Simulation summary

Within r²SCAN+U, orthorhombic Ti<sub>5</sub>CaO<sub>11</sub> (Pnma) is found to have a magnetic moment per atom of 0.00 Bohr magnetons per atom.
The (010) surface plane of orthorhombic AuLaS<sub>2</sub> (Pnnm) was studied in r²SCAN, where its surface energy γ equals 0.44 J/m^2.
monoclinic Cu<sub>2</sub>LiF<sub>5</sub> (C2/c) was studied in r²SCAN, where its V/N equals 10.8 Å3/atom.
orthorhombic Al<sub>6</sub>Cu<sub>5</sub> (Immm) was studied in r²SCAN, where its current spin polarization P (majority minus minority) equals 0.00 %, its minimum plasma frequency over all directions equals 5.92 eV, its largest plasma energy ħω_p along any direction equals 6.11 eV, its ρλ product equals 13.3 10⁻¹⁶ Ω m², its ρ<sub>0λ</sub> along the optimal transport axis equals 12.3 10⁻¹⁶ Ω m² and its ρ<sub>0λ</sub> along the worst transport axis equals 14.0 10⁻¹⁶ Ω m².
Within r²SCAN, orthorhombic OsPa (Cmcm) is found to have a shear modulus of 29 GPa and an E of 82 GPa.
The point defect V<sub>O</sub><sup>×</sup> in rhombohedral CdHfO<sub>3</sub> (cadmium hafnate) (R-3) was studied in r²SCAN, where its change in total cell magnetization due to one vacancy equals 0.00 Bohr magnetons.
cubic RuSeS (P2<sub>1</sub>3) (start: r²SCAN) was studied in GW (G₀W₀@r²SCAN), where its computed band-gap energy equals 1.00 eV.
The (001) surface plane of orthorhombic calcium hafnium oxide (Pnma) was studied in the study of adsorption in HSE06+D4 (starting from r²SCAN's structures), where its F adsorption energy (HSE06+D4) equals 0.39 eV.
The (11-2) surface of In5Sn2Bi5 (C2/m) was studied in r²SCAN+rVV10, where its surface energy γ equals 0.48 J/m^2.
Within r²SCAN+rVV10, monoclinic Bi<sub>4</sub>SeS<sub>5</sub> (C2/m) is found to have a shear modulus of 20 GPa and an E of 49 GPa.
The (111) surface of Ca2MnSi2O7 (P-421m) was studied in r²SCAN, where its surface energy γ equals 1.03 J/m^2.
VTeS (R3m) was studied in r²SCAN+rVV10, where its interlayer sliding barrier equals 3.11 meV/Å^2 and its energy barrier for interlayer sliding at the more resistant gap if two exist equals 3.11 meV/Å^2.
monoclinic AuAgSe<sub>4</sub> (P2<sub>1</sub>/m) was studied in r²SCAN, where its shear modulus equals 16 GPa and its E equals 41 GPa.
rhombohedral IrSc<sub>3</sub>O<sub>6</sub> (R-3) (start: r²SCAN) was studied in G₀W₀@r²SCAN, where its smallest direct energy gap from single-shot GW with r²SCAN orbitals and eigenvalues equals 4.09 eV and its r2SCAN-based G0W0 direct–fundamental gap difference equals 0.00 eV.
Within r²SCAN, CaCu3Ga2Sb2O12 (Pn-3) is found to have a shear modulus of 106 GPa and an E of 273 GPa.
SnNb2O6 (C2/c) was studied in HSE, where its magnetic moment per atom equals 0.00 Bohr magnetons per atom.